Computed values

Q: What does LAK on r2SCAN geometries give for an O atom (bonded to 3 In and 1 Ga; 3.68 Å from the defect) at an O vacancy holding two H (charge 0; as two H on metals; the missing O was bonded to 2 In, 1 Ga and 1 Zn; nearest metals Ga at 2.0 Å, In at 2.4 Å, Zn at 2.4 Å, In at 2.5 Å and In at 3.2 Å) in amorphous InGaZnO_x (In/Ga/Zn molar ratio 4/1/1) (remark: such values missed their lab check; a learned potential made the glass)?
A: The nuclear quadrupole coupling constant C_Q of ¹⁷O is 3.74 MHz.

Q: What does LAK on r2SCAN geometries give for an O atom (bonded to 1 In and 2 Ga at 1.85 to 2.20 Å) in InGaZnO4 (amorphous, low density, 4.75 g/cm³) (sample 6, generated by quenching, no defect introduced) (remark: such values missed their lab check; a learned potential made the glass)?
A: The nuclear quadrupole coupling constant C_Q of ¹⁷O is 4.91 MHz.

Q: What does LAK on r2SCAN geometries give for an O atom (bonded to 2 In, 1 Ga and 1 Zn at 1.86 to 2.26 Å) in amorphous InGaZnO_x (In/Ga/Zn molar ratio 2/2/1) (sample 5, generated by quenching, no defect introduced) (remark: such values missed their lab check; a learned potential made the glass)?
A: The nuclear quadrupole coupling constant C_Q of ¹⁷O is -4.48 MHz.

Task: estimate the HSE06 on r2SCAN geometries result for an O atom (of a hydroxyl; neighbours Zn at 2.05 Å (which has 4 O), Zn at 2.05 Å (4 O), Zn at 2.15 Å (4 O); H at 0.987 Å; 0.99 Å from the defect) at interstitial H (charge +1; as a hydroxyl; nearest metals Zn at 2.5 Å, Zn at 2.5 Å, Zn at 2.6 Å, Zn at 2.7 Å and Ga at 3.2 Å) in amorphous InGaZnO_x (In/Ga/Zn molar ratio 1/1/4) (remark: such values missed their lab check; a learned potential made the glass).
Answer: nuclear quadrupole coupling constant C_Q of ¹⁷O -4.89 MHz and electric-field-gradient (EFG) asymmetry η 0.33

Q: What does HSE06 on r2SCAN geometries give for an O atom (bonded to 4 In; 3.58 Å from the defect) at an O vacancy (charge +2; the missing O was bonded to 1 In and 2 Ga; nearest metals In at 2.1 Å, Ga at 2.6 Å, Ga at 2.7 Å, Zn at 3.2 Å and In at 3.3 Å) in amorphous InGaZnO_x (In/Ga/Zn molar ratio 2/1/1) (remark: such values missed their lab check; a learned potential made the glass)?
A: The nuclear quadrupole coupling constant C_Q of ¹⁷O is -2.53 MHz.

Task: estimate the LAK on r2SCAN geometries result for an O atom (bonded to 3 Ga at 1.87 to 1.94 Å) in amorphous Ga2O3 (sample 3, generated by quenching, no defect introduced) (remark: such values missed their lab check; a learned potential made the glass).
Answer: nuclear quadrupole coupling constant C_Q of ¹⁷O 6.34 MHz

Task: estimate the LAK on r2SCAN geometries result for an O atom (bonded to 1 In, 1 Ga and 2 Zn at 1.93 to 2.17 Å) in amorphous In-Ga-Zn oxide (In:Ga:Zn = 5:1:3) (defect-free, quenched sample 4) (remark: such values missed their lab check; a learned potential made the glass).
Answer: nuclear quadrupole coupling constant C_Q of ¹⁷O 1.96 MHz

Q: What does LAK on r2SCAN geometries give for an O atom (bonded to 1 In and 3 Zn; 3.87 Å from the defect) at an O vacancy holding two H (charge +2; as one H on metal and a hydroxyl; the missing O was bonded to 2 In and 1 Ga; nearest metals Ga at 1.7 Å, In at 2.1 Å, Zn at 3.2 Å, In at 3.3 Å and Zn at 3.4 Å) in amorphous In-Ga-Zn oxide (In:Ga:Zn = 5:1:6) (remark: such values missed their lab check; a learned potential made the glass)?
A: The nuclear quadrupole coupling constant C_Q of ¹⁷O is 2.98 MHz.

Q: What does HSE06 on r2SCAN geometries give for an O atom (bonded to 2 In and 1 Zn; to 3 In and 1 Zn without the defect; 1.71 Å from the defect) at interstitial H (charge +1; as a hydroxyl; nearest metals Zn at 2.3 Å, In at 2.6 Å, In at 2.6 Å, Zn at 2.6 Å and In at 3.0 Å) in amorphous In-Ga-Zn oxide (In:Ga:Zn = 4:2:3) (remark: such values missed their lab check; a learned potential made the glass; the structure isn't a minimum in HSE06; includes a lasting rearrangement of the glass)?
A: The nuclear quadrupole coupling constant C_Q of ¹⁷O is 3.97 MHz.

Task: estimate the LAK on r2SCAN geometries result for an O atom (bonded to 2 In and 1 Zn; 3.02 Å from the defect) at an O vacancy holding two H (charge 0; as two H on metals; the missing O was bonded to 2 In and 1 Ga; nearest metals Ga at 1.8 Å, In at 2.1 Å, In at 2.4 Å, Ga at 3.4 Å and Zn at 3.5 Å) in amorphous InGaZnO_x (In/Ga/Zn molar ratio 3/1/2) (remark: such values missed their lab check; a learned potential made the glass).
Answer: nuclear quadrupole coupling constant C_Q of ¹⁷O 4.76 MHz

Task: estimate the LAK on r2SCAN geometries result for an O atom (neighbours Zn at 1.97 Å (which has 4 O), In at 2.06 Å (4 O), In at 2.08 Å (5 O); 2.55 Å from the defect) at interstitial H (charge -1; as H on metal; nearest metals Ga at 1.5 Å, Zn at 2.5 Å, In at 2.5 Å, Ga at 3.0 Å and Zn at 3.4 Å) in amorphous InGaZnO_x (In/Ga/Zn molar ratio 1/3/2) (remark: such values missed their lab check; a learned potential made the glass; usually not the lowest form at this charge).
Answer: nuclear quadrupole coupling constant C_Q of ¹⁷O 4.78 MHz and electric-field-gradient (EFG) asymmetry η 0.19

Task: estimate the r2SCAN result for an O atom (bonded to 4 In; 3.19 Å from the defect) at interstitial H (charge -1; as a hydroxyl; nearest metals Ga at 2.3 Å, Ga at 2.4 Å, Ga at 2.5 Å, In at 2.5 Å and In at 2.8 Å) in amorphous InGaZnO_x (In/Ga/Zn molar ratio 2/3/1) (remark: such values missed their lab check; a learned potential made the glass; it may ionize in a larger cell; metals trap two of the electrons, and in HSE06 such forms are almost never as stable as charge +1; the sign means little, as η is near 1).
Answer: nuclear quadrupole coupling constant C_Q of ¹⁷O 1.99 MHz and electric-field-gradient (EFG) asymmetry η 0.96

Q: What does LAK on r2SCAN geometries give for an O atom (bonded to 4 In at 2.13 to 2.35 Å) in amorphous In-Ga-Zn oxide (In:Ga:Zn = 3:1:1) (defect-free, quenched sample 1) (remark: such values missed their lab check; a learned potential made the glass)?
A: The nuclear quadrupole coupling constant C_Q of ¹⁷O is 3.24 MHz.

Task: estimate the LAK on r2SCAN geometries result for an O atom (bonded to 4 Zn; 3.18 Å from the defect) at an O vacancy (charge 0; the missing O was bonded to 1 Ga and 2 Zn; nearest metals Ga at 1.6 Å, Zn at 1.7 Å, Zn at 2.4 Å, Zn at 2.8 Å and Zn at 2.8 Å) in amorphous oxide of Ga and Zn in the atomic ratio 1:5 (remark: such values missed their lab check; a learned potential made the glass).
Answer: nuclear quadrupole coupling constant C_Q of ¹⁷O 1.36 MHz

Task: estimate the r2SCAN result for an O atom (bonded to 2 In and 2 Zn; 3.71 Å from the defect) at interstitial H (charge +1; as a hydroxyl; nearest metals Ga at 2.3 Å, Ga at 2.5 Å, Zn at 2.7 Å, Ga at 3.3 Å and In at 3.3 Å) in amorphous InGaZnO_x (In/Ga/Zn molar ratio 2/1/2) (remark: such values missed their lab check; a learned potential made the glass; includes a lasting rearrangement of the glass).
Answer: nuclear quadrupole coupling constant C_Q of ¹⁷O -1.73 MHz and electric-field-gradient (EFG) asymmetry η 0.36

Task: estimate the HSE06 on r2SCAN geometries result for an O atom (bonded to 2 In and 2 Zn; 2.38 Å from the defect) at an O vacancy (charge 0; the missing O was bonded to 2 In and 2 Zn; nearest metals Zn at 1.6 Å, In at 1.7 Å, In at 2.4 Å, Zn at 2.4 Å and Zn at 3.7 Å) in amorphous InGaZnO_x (In/Ga/Zn molar ratio 2/1/3) (remark: such values missed their lab check; a learned potential made the glass).
Answer: nuclear quadrupole coupling constant C_Q of ¹⁷O 2.59 MHz

Task: estimate the r2SCAN result for an O atom (bonded to 2 Ga and 1 Zn; 3.43 Å from the defect) at interstitial H (charge -1; as a hydroxyl; nearest metals Ga at 2.2 Å, Ga at 2.4 Å, Zn at 2.4 Å, Zn at 2.6 Å and Zn at 2.7 Å) in amorphous oxide of Ga and Zn in the atomic ratio 1:1 (remark: such values missed their lab check; a learned potential made the glass; metals trap two of the electrons, and in HSE06 such forms are almost never as stable as charge +1; includes a lasting rearrangement of the glass).
Answer: nuclear quadrupole coupling constant C_Q of ¹⁷O 5.46 MHz and electric-field-gradient (EFG) asymmetry η 0.70

Q: What does r2SCAN give for an O atom (bonded to 3 In at 2.06 to 2.11 Å) in amorphous InGaZnO_x (In/Ga/Zn molar ratio 1/2/1) (sample 1, generated by quenching, no defect introduced) (remark: such values missed their lab check; a learned potential made the glass)?
A: The nuclear quadrupole coupling constant C_Q of ¹⁷O is 5.79 MHz and the electric-field-gradient (EFG) asymmetry η is 0.05.

Task: estimate the HSE06 on r2SCAN geometries result for an O atom (bonded to 1 In and 2 Zn at 1.87 to 2.10 Å) in amorphous In-Zn oxide (In:Zn = 1:1) (defect-free, quenched sample 4) (remark: such values missed their lab check; a learned potential made the glass).
Answer: nuclear quadrupole coupling constant C_Q of ¹⁷O 4.40 MHz

Q: What does LAK on r2SCAN geometries give for an O atom (bonded to 2 In and 1 Ga; 3.00 Å from the defect) at an O vacancy holding one H (charge -1; as H on metal; the missing O was bonded to 1 In and 2 Ga; nearest metals Ga at 1.8 Å, In at 2.0 Å, Ga at 2.7 Å, Ga at 3.0 Å and Ga at 3.5 Å) in amorphous oxide of In and Ga in the atomic ratio 3:1 (remark: such values missed their lab check; a learned potential made the glass; it may ionize in a larger cell; metals trap two of the electrons, and in HSE06 such forms are almost never as stable as charge +1; the sign means little, as η is near 1)?
A: The nuclear quadrupole coupling constant C_Q of ¹⁷O is 2.83 MHz.

Q: What does HSE06 on r2SCAN geometries give for an O atom (bonded to 3 In and 1 Zn; 3.63 Å from the defect) at interstitial H (charge +1; as a hydroxyl; nearest metals Zn at 2.3 Å, In at 2.6 Å, In at 2.7 Å, In at 2.8 Å and In at 2.8 Å) in amorphous oxide of In and Zn in the atomic ratio 2:1 (remark: such values missed their lab check; a learned potential made the glass)?
A: The nuclear quadrupole coupling constant C_Q of ¹⁷O is 4.05 MHz.

Task: estimate the HSE06 on r2SCAN geometries result for an O atom (bonded to 1 Ga and 3 Zn at 1.84 to 2.07 Å) in amorphous InGaZnO_x (In/Ga/Zn molar ratio 1/3/6) (sample 3, generated by quenching, no defect introduced) (remark: such values missed their lab check; a learned potential made the glass).
Answer: nuclear quadrupole coupling constant C_Q of ¹⁷O -2.09 MHz

Q: What does LAK on r2SCAN geometries give for an O atom (bonded to 1 Ga and 2 Zn; to 2 Ga and 1 Zn without the defect; 2.34 Å from the defect) at interstitial H (charge -1; as a hydroxyl; nearest metals Ga at 2.4 Å, Ga at 2.4 Å, Zn at 2.9 Å, Ga at 2.9 Å and Ga at 3.3 Å) in amorphous oxide of Ga and Zn in the atomic ratio 5:1 (remark: such values missed their lab check; a learned potential made the glass; metals trap two of the electrons, and in HSE06 such forms are almost never as stable as charge +1)?
A: The nuclear quadrupole coupling constant C_Q of ¹⁷O is 4.73 MHz.

Task: estimate the r2SCAN result for an O atom (bonded to 3 In and 1 Ga; 3.29 Å from the defect) at interstitial H (charge +1; as a hydroxyl; nearest metals In at 2.5 Å, In at 2.7 Å, In at 2.7 Å, In at 2.9 Å and Ga at 2.9 Å) in amorphous InGaZnO_x (In/Ga/Zn molar ratio 3/2/1) (remark: such values missed their lab check; a learned potential made the glass).
Answer: nuclear quadrupole coupling constant C_Q of ¹⁷O -3.30 MHz and electric-field-gradient (EFG) asymmetry η 0.69